Simulation summary

At the PBEsol level, Ti on the Sc site in Au4MgSc2Sr (R-3m, No. 166) (1/8 substitution) shows a density of states within about 0.4 eV of the Fermi level of 0.633 states/eV per atom.
At the r²SCAN+SOC level, CaAu2In (P63/mmc) shows a density of states within about 0.4 eV of the Fermi level of 0.361 states/eV per atom.
According to HSE06, Al2NP (P-4m2) (remark: doubtful: the average over energy may be far from the value at the Fermi level itself, and can even change the other way) has a density of states within about 0.4 eV of the Fermi level of 0.079 states/eV per atom.
At the LDA level, Cd on the Zn site in antiperovskite CCo3Zn (x_Cd = 12.5%) shows a density of states within about 0.4 eV of the Fermi level of 1.110 states/eV per atom, a spin polarisation near the Fermi level of -17.60 %, a net spin moment of the cell of 5.109 μB and a largest spin moment on one atom of 0.236 μB.
According to LDA, a neutral vacant O site (3-fold site) in Ca2FeIrO6 (C2/m, No. 12) (supercell size: 40 atoms) (remark: not the ground state) has a density of states within about 0.4 eV of the Fermi level of 0.617 states/eV per atom, a spin polarisation near the Fermi level of 19.37 %, a net spin moment of the cell of 14.62 μB and a largest spin moment on one atom of 3.317 μB.
At the r²SCAN level, Ni on the Fe site in Co2FeMn (P4/mmm, No. 123) (x_Ni = 25%) shows a density of states within about 0.4 eV of the Fermi level of 0.543 states/eV per atom, a spin polarisation near the Fermi level of -14.87 %, a net spin moment of the cell of 35.41 μB and a largest spin moment on one atom of 3.254 μB.
At the optPBE-vdW level, As2LaPd2Sr (Imm2, No. 44) shows a density of states within about 0.4 eV of the Fermi level of 0.418 states/eV per atom.
At the r²SCAN+rVV10 level, Co6IrNi2Pt (Pm, No. 6) shows a density of states within about 0.4 eV of the Fermi level of 0.943 states/eV per atom, a spin polarisation near the Fermi level of -64.78 % and a largest spin moment on one atom of 2.040 μB.
According to PBEsol, S5SiY6 (C2/m, No. 12) has a density of states within about 0.4 eV of the Fermi level of 0.373 states/eV per atom.
At the HSE06+D3(BJ) level, As on the Se site (site 9 of 9) in MoSSe9Ta4 (Cm, No. 8) (1/27 substitution) shows a density of states within about 0.4 eV of the Fermi level of 0.495 states/eV per atom.
According to optB88-vdW, Pd5AuAs (P4/mmm) has a density of states within about 0.4 eV of the Fermi level of 0.544 states/eV per atom.
According to r²SCAN+rVV10, a neutral vacant La site (next to 3 Sn and 3 Te) in La6SSn2Te3 (P-1, No. 2) (supercell size: 36 atoms) has a density of states within about 0.4 eV of the Fermi level of 0.393 states/eV per atom.